Formula; Symmetry; Case; Functional; CBM depth below vacuum [eV]
Ge3SeTe2; P3m1; (11-20) surface, 10.2 Å film; DFT (LDA); 4.40
AgCd2AlS4; I-42m; (100) surface, 14.3 Å film; HSE03; 4.89
AuBiTe; -; (001) film, about 10 Å thick (on the ordered crystal's own axes), with Sb for the outermost Bi; DFT (r2SCAN); 4.60
Pt2SSe3; -; sheet; mTASK; 3.94